First-principles data

* 1L-SnSe in the SnS-type phase, biaxial strain ε = +4%, relaxation started from a polar configuration: HSE06 on r2SCAN+rVV10 geometries (remark: not checked against measurements) in-plane dipole moment per unit area (2D polarization) 331 pC/m, metal-ion effective charge averaged over its polar off-centering 4.1 e
* amorphous InGaO_x (In/Ga = 1/1), metal atom (of those within 4 Å) whose 1s level changes most at an O vacancy (charge +2): r²SCAN (remark: such values missed their lab check, which had only other elements; a learned potential made the glass; some sites include a lasting rearrangement of the glass) mean abs(C_Q) of ¹¹⁵In over 10 sites where the atom is In 242 MHz, min. absolute ¹¹⁵In QCC (C_Q, 10 In sites) 99 MHz, ¹¹⁵In nuclear quadrupole coupling constant C_Q (absolute value, maximum over 10 indium sites) 394 MHz, 1σ width of the distribution of indium-115 quadrupolar coupling (C_Q) magnitudes over 10 In sites 89 MHz, absolute value of C_Q(¹¹⁵In), averaged over the 4 sites with 5-fold oxygen coordination 208 MHz, absolute value of C_Q(¹¹⁵In), averaged over the 4 sites with 6-fold oxygen coordination 243 MHz
* P63mc 4H-SiC with 2.08% Al occupancy of the Si sublattice (1.0×10²¹ cm⁻³), r2SCAN cell dimensions of the dopant-free crystal, periodic neutral dopants, h site 4-fold coordinated by C, local point group 3m, spin-orbit effects excluded: HSE06 on r2SCAN geometries (remark: not checked against measurements; another form is close in energy, and other methods may prefer it) rigid-band Fermi energy measured downward from the valence band edge of the dopant-free host at matched hole density 0.169 eV, Fermi-level density of states N(EF) for the same number of holes in rigid host bands 9e+21 per eV per cm³
* polar o-phase (Pca21) Hf0.5Zr0.5O2 containing uncompensated O vacancies at a site concentration of 4.69%, 0 GPa, Hf16Zr16O61 quasirandom supercell, single configuration: r2SCAN+rVV10 mean net Bader charge of Hf 2.70 e, mean net Bader charge of Zr 2.49 e, mean net Bader charge of O -1.36 e
* layered hexagonal (held flat) Al0.75Sc0.25N with La on 12.5% of the cation sites, stress-free, one quasi-random Al30Sc12La6N48 cell: LDA (remark: not checked against measurements) lattice parameter a 3.530 Å, lattice constant c 4.302 Å
* F-transfer step from adsorbed SiHF to the Ir(211) surface, SiHF* → SiH* + F*: rev-vdW-DF2 stretched F-Si bond length in the TS geometry (bond breaking) 2.26 Å, abs(ν_imag) at the TS, rigid slab 243 1/cm, total net Bader charge of the adsorbed species in the TS geometry 0.30 e, zero-point energy correction to the forward activation energy -0.05 eV
* wurtzite AlN with B replacing Al at the 180° domain wall on (10-10), zigzag polarity inversion boundary (IDB*), -2% biaxial strain normal to [0001], defect charge 0 e, one defect for every 92 Å² of boundary, boundary forced to advance as a plane: HSE06 on r2SCAN+rVV10 geometries (remark: not checked against measurements) migration barrier for the domain-wall step through the defect, easier direction 3.407 eV, migration barrier for the domain-wall step through the defect, harder direction 3.520 eV, Ea for domain-wall motion past the defect (overall, easy direction) 4.006 eV, maximum cumulative energy rise as the domain wall passes the defect, harder direction 4.006 eV, ΔE‡ for motion of the undefected domain wall, same area of wall 3.769 eV
* COS adsorbate on the clean (0001) surface of ruthenium, coverage 0.99 per nm², reacted: split into CO (on Ru) and S (on Ru), 1 S-C bond opened: r2SCAN+rVV10 (remark: this method missed its lab check; other products may be lower) E_ads for reactive adsorption from the gas phase (negative if exothermic) -4.41 eV
* amorphous GaZnO_x (Ga/Zn = 1/5), Zn atom (neighbours O at 1.91, 1.96, 2.01 and 2.17 Å; nearest metal Zn at 2.94 Å; 3.06 Å from the defect) at interstitial H (charge 0; as H on metal; nearest metals Zn at 1.7 Å, Zn at 1.8 Å, Zn at 3.1 Å, Zn at 3.3 Å and Ga at 3.3 Å): HSE06 on r2SCAN geometries (remark: a learned potential made the glass; the structure isn't a minimum in HSE06; the isotropic part lacks core polarization; this form is never the stable one in HSE06) ⁶⁷Zn Fermi contact coupling constant -7.1 MHz, smallest-magnitude principal value of the ⁶⁷Zn hyperfine tensor -6.3 MHz, intermediate-magnitude principal component of the zinc-67 hyperfine interaction -7.0 MHz, principal value of A(⁶⁷Zn) with the largest magnitude -7.9 MHz
* oxygen vacancy (V_O) close to the interface between amorphous HfO2 and amorphous In3GaZn2O8, 2.0 Å into the amorphous HfO2 from interface 1, total charge +1, reaction: H in the O vacancy → the vacancy + H on a nearby anion: HSE06 (remark: one path at one site in one model; the products have a lower arrangement; not checked against measurements) backward barrier 0.45 eV, energy change of the reaction (products minus reactants) 1.47 eV
* t-phase (P42/nmc) Hf0.5Zr0.5O2 with Gd and Ti dopants on 12.5% and 6.25% of the cation sites and compensating vacancies on 3.12% of the O sublattice, 0 GPa, Hf13Zr13Gd4Ti2O62 quasirandom supercell, single configuration: r²SCAN (remark: the same calculation in r2SCAN+rVV10 missed its lab check; the tetragonal cell is distorted, and is tetragonal only on average) mean static relative permittivity at constant strain 32.6, lowest principal low-frequency permittivity at constant strain, electronic plus ionic 21.6, median principal value of the static relative permittivity tensor, constant strain 34.2, greatest principal value of the static relative permittivity tensor at zero strain change 41.9
* gas-phase dissociative attachment (e + GaH2(OH2) → H2O + GaH2⁻): B2GP-PLYP-D3(BJ)//ωB97X-D3(BJ) (remark: not checked against measurements) thermodynamic threshold energy at 0 K -0.71 eV